Calculated properties

CsLiPuBr₆ (#163) was studied in r2SCAN+U, where its Pu–Br nearest-neighbor distance equals 2.77 Å, its Li–Br nearest-neighbor distance equals 2.78 Å and its Cs–Br nearest-neighbor distance equals 3.64 Å.
Within r²SCAN, Zr₂AgC (#166) is found to have an ε1 at 633 nm of -2.3 and an absorptive part ε2 of the complex permittivity for 633 nm light of 9.1.